Within HSE, Hf-site Y in hafnium oxide [Pca21] (with the pure elements as reservoirs) (remark: a hybrid suits this metal reservoir poorly; not checked against measurements) is found to have a formation energy with the Fermi level at midgap of 0.53 eV, a favored charge state for the Fermi level at the gap center of -1 e, a defect formation energy of the +1 charge state for EF at the valence band edge of 2.07 eV and a defect formation energy of the -1 charge state for EF at the valence band edge of 3.56 eV.